Simulation summary

According to optB88-vdW//rev-vdW-DF2, the reaction Ru(CH2CHCH2)2(cod)* → Ru(CH2CHCH2)(CH2CHCH)(cod)* + H* on Ru(0001) (cod: 1,5-cyclooctadiene) (remark: the same calculation in rev-vdW-DF2 missed its lab check; it probably has a faster way to split) has an activation barrier from the adsorbed reactant of 0.25 eV and an energy of the transition state relative to the gas-phase reactant of -1.20 eV.
At the r2SCAN+rVV10//rev-vdW-DF2 level, the reaction SiF2N(CH3)2* → SiFN(CH3)2* + F* on Si-terminated C54-TiSi2(111) (remark: the same calculation in rev-vdW-DF2 missed its lab check) shows an activation barrier from the adsorbed reactant of 0.94 eV.
At the rev-vdW-DF2 level, the reaction Rh(cyclo[CH2CH2CHCHCH2CHCHCH])(EtCp)* → Rh(EtCp)* + cyclo[CH2CH2CHCHCH2CHCHCH]* on Rh(211) (remark: this method missed its lab check; close to its periodic image, so may depend on the cell's size; the barrier may be far too high, as the path may not begin at the reactant's lowest pose) shows an activation barrier from the adsorbed reactant of 0.83 eV.
According to r2SCAN+rVV10//rev-vdW-DF2, CH₂OH(ads) → CH₂(ads) + OH(ads) on PtSi(011) with Si termination, axes b < a < c (remark: the same calculation in rev-vdW-DF2 missed its lab check) has an activation barrier from the adsorbed reactant of 0.61 eV.
According to optB88-vdW//rev-vdW-DF2, the reaction Cu(acac)2* → Cu(acac)* + acac* on Al-terminated θ-CuAl2(001) precovered with 5.5 CH3 per nm² (1.83 nm² cell, acac: acetylacetonate) (remark: the same calculation in rev-vdW-DF2 missed its lab check on clean surfaces' barriers; a bond is so stretched that an adsorbate may be little more than its pieces; the layer rearranges into a higher form than its reference, and a lower one may exist; the saddle has no imaginary mode on a rigid slab; the surface itself rearranges) has an activation barrier from the adsorbed reactant of 0.51 eV.
At the optB88-vdW//rev-vdW-DF2 level, the reaction Co(tmeda)* → Co(CH3N(CH2)CH2CH2N(CH3)CH3)* + H* on Co/Si-terminated CoSi(100) (tmeda: tetramethylethylenediamine) (remark: the same calculation in rev-vdW-DF2 missed its lab check) shows an activation barrier from the adsorbed reactant of 0.61 eV.
At the optB88-vdW//rev-vdW-DF2 level, MoCl₅* dissociation to MoCl₄* + Cl* at the (110) surface of molybdenum (remark: the same calculation in rev-vdW-DF2 missed its lab check; the path may rise further; it probably has a faster way to split; only an estimate, as no saddle converged; further bonds break past the saddle; the top lies below the separated reactants or products) shows an activation barrier from the adsorbed reactant of -0.07 eV and an energy of the transition state relative to the gas-phase reactant of -6.24 eV.
According to r2SCAN+rVV10//rev-vdW-DF2, CH₂NH* → CH₂* + NH* on W(110) (remark: the same calculation in rev-vdW-DF2 missed its lab check) has an activation barrier from the adsorbed reactant of 0.70 eV and an energy of the transition state relative to the gas-phase reactant of -2.48 eV.
According to RPBE//rev-vdW-DF2, CH₃NCH(a) → CH₃NC(a) + H(a) on the (110) face of CsCl-prototype RuSi terminated by both Ru and Si has an activation barrier from the adsorbed reactant of 1.16 eV.
According to optB88-vdW//rev-vdW-DF2, the reaction Ta((CH3)3CN)(N(CH3)2)2(NH2)* → Ta((CH3)3CN)(N(CH3)2)2(NH)* + H* on N-terminated ε-TaN(10-11) (remark: the same calculation in rev-vdW-DF2 missed its lab check) has an activation barrier from the adsorbed reactant of 0.80 eV.
According to optB88-vdW//rev-vdW-DF2, AlClI₃* → AlI₃* + Cl* on Al/Ir-terminated IrAl(110) (remark: the same calculation in rev-vdW-DF2 missed its lab check; a bond is so stretched that an adsorbate may be little more than its pieces; the path may rise further; the barrier may be far too high, as the path may not begin at the reactant's lowest pose; only an estimate, as no saddle converged) has an activation barrier from the adsorbed reactant of 1.34 eV.
According to rev-vdW-DF2, the surface reaction BN_ad → B_ad + N_ad on the Al termination of γ-TiAl(110) (remark: this method missed its lab check) has an activation barrier from the adsorbed reactant of 0.83 eV.
At the RPBE//rev-vdW-DF2 level, the reaction BH2N(C(CH3)(NCH3))(CH3)* → BHN(C(CH3)(NCH3))(CH3)* + H* on Ni(111) shows an activation barrier from the adsorbed reactant of 0.00 eV and an energy of the transition state relative to the gas-phase reactant of -0.51 eV.
According to r2SCAN+rVV10//rev-vdW-DF2, the elementary step Al(Me-amd)(CH₃)₂* → Al(CH₃)₂* + Me-amd* on the Al/Rh-terminated RhAl (110) facet (Me-amd: N,N'-dimethylacetamidinate) (remark: the same calculation in rev-vdW-DF2 missed its lab check; only an estimate, as no saddle converged) has an activation barrier from the adsorbed reactant of 0.11 eV and an energy of the transition state relative to the gas-phase reactant of -1.78 eV.
According to rev-vdW-DF2, the surface reaction SiCl₄* → SiCl₃* + Cl* on the Ni-terminated δ-Ni₂Si(100) surface (axes b < a < c) (remark: this method missed its lab check; the saddle is mainly another motion than the bond's breaking) has an activation barrier from the adsorbed reactant of 0.40 eV and an energy of the transition state relative to the gas-phase reactant of -0.55 eV.
According to optB88-vdW//rev-vdW-DF2, CH₃CCHCCH₃* → CH₃CCHCCH₂* + H* on Al/Ni-terminated NiAl(110) (remark: the same calculation in rev-vdW-DF2 missed its lab check) has an activation barrier from the adsorbed reactant of 0.54 eV.
According to r2SCAN+rVV10//rev-vdW-DF2, the reaction cyclo[CH(CH3)CH2CH2CH2CH2]* → cyclo[C(CH3)CH2CH2CH2CH2]* + H* on Al/Sc-terminated Al3Sc(111) (remark: the same calculation in rev-vdW-DF2 missed its lab check) has an activation barrier from the adsorbed reactant of 1.23 eV and an energy of the transition state relative to the gas-phase reactant of 0.70 eV.
According to optB88-vdW//rev-vdW-DF2, HCHO* dissociation to CH₂* + O* over the hexagonal MoSi₂(101̄1) surface with Si termination (remark: the same calculation in rev-vdW-DF2 missed its lab check) has an activation barrier from the adsorbed reactant of 0.89 eV and an energy of the transition state relative to the gas-phase reactant of -1.01 eV.
According to r2SCAN+rVV10//rev-vdW-DF2, CH₂NH₂(ads) → CH₂(ads) + NH₂(ads) on Al₃Ti(110) with Al termination (remark: the same calculation in rev-vdW-DF2 missed its lab check) has an activation barrier from the adsorbed reactant of 1.34 eV.
According to rev-vdW-DF2, CH₃NH₂* → CH₃NH* + H* on the Al-terminated Al₃Ta(110) surface (remark: this method missed its lab check) has an activation barrier from the adsorbed reactant of 1.19 eV and an energy of the transition state relative to the gas-phase reactant of 0.10 eV.
At the r2SCAN+rVV10//rev-vdW-DF2 level, CoF₂* dissociation to CoF* + F* at the (0001) surface of cobalt (remark: the same calculation in rev-vdW-DF2 missed its lab check) shows an activation barrier from the adsorbed reactant of 0.23 eV.
At the rev-vdW-DF2 level, the reaction Ti(N(CH3)2)Cl2* → Ti(N(CH3)2)Cl* + Cl* on N/Ti-terminated TiN(100) (remark: this method missed its lab check) shows an activation barrier from the adsorbed reactant of 1.02 eV.
According to rev-vdW-DF2, CH₃CH(CH₃)N* → CH₃C(CH₃)N* + H* on Ni/Si-terminated NiSi(111) (remark: this method missed its lab check) has an activation barrier from the adsorbed reactant of 0.49 eV.
At the RPBE//rev-vdW-DF2 level, the reaction cyclo[CH(SiH2)CHCHCHCH]* → cyclo[CH(SiH)CHCHCHCH]* + H* on Si-terminated ZrSi2(021) (axes c < a < b) shows an activation barrier from the adsorbed reactant of 0.56 eV.
According to optB88-vdW//rev-vdW-DF2, CCHCHCHC(ads) → CHCHC(ads) + CHC(ads) on NiSi₂(111) with Si termination (remark: the same calculation in rev-vdW-DF2 missed its lab check; the surface itself rearranges) has an activation barrier from the adsorbed reactant of 1.27 eV.
At the RPBE//rev-vdW-DF2 level, the reaction CH2NC* → CH2* + CN* on Si-terminated CoSi2(111) shows an activation barrier from the adsorbed reactant of 1.05 eV.
At the r2SCAN+rVV10//rev-vdW-DF2 level, the reaction IrO(CH2CHCH2)* → Ir(CH2CHCH2)* + O* on Ir(111) (remark: the same calculation in rev-vdW-DF2 missed its lab check) shows an activation barrier from the adsorbed reactant of 0.40 eV.
At the optB88-vdW//rev-vdW-DF2 level, SiH₃CH₂CHCH₂* → CH₂CHCH₂* + SiH₃* on Si-terminated RhSi(011) (MnP-type, b < a < c) (remark: the same calculation in rev-vdW-DF2 missed its lab check; it probably has a faster way to split) shows an activation barrier from the adsorbed reactant of 1.71 eV and an energy of the transition state relative to the gas-phase reactant of 0.60 eV.
According to rev-vdW-DF2, Mo(PF₃)₅(ads) → Mo(PF₃)₄(ads) + PF₃(ads) on Mo₃Si(110) with Si termination (remark: this method missed its lab check; a ligand is bound by another atom than usual) has an activation barrier from the adsorbed reactant of 0.01 eV.
At the r2SCAN+rVV10//rev-vdW-DF2 level, the surface reaction BN(ads) → B(ads) + N(ads) on Si-terminated t-WSi₂(112), t = tetragonal (remark: the same calculation in rev-vdW-DF2 missed its lab check; the surface itself rearranges) shows an activation barrier from the adsorbed reactant of 1.60 eV.
According to rev-vdW-DF2, CH₃C(C)CH₂* → CH₃C(C)CH* + H* on the Al-terminated RuAl(100) surface (remark: this method missed its lab check) has an activation barrier from the adsorbed reactant of 1.28 eV.
According to r2SCAN+rVV10//rev-vdW-DF2, CH₂OH(ads) → CH₂(ads) + OH(ads) on NbSi₂(101̄2) with Si termination (remark: the same calculation in rev-vdW-DF2 missed its lab check) has an activation barrier from the adsorbed reactant of 0.77 eV.